Computed values

1. IrSF [P3m1], at p = 6 GPa: SevenNet-l3i5+D3(BJ) (machine-learned potential) (remark: without LO-TO splitting) highest phonon wavenumber at q = 0 (without LO–TO splitting) 439 cm-1
2. Mg₄Co [I4/m]: hybrid DFT (HSE06) (remark: without LO-TO splitting) highest phonon wavenumber at q = 0 (without LO–TO splitting) 302 cm-1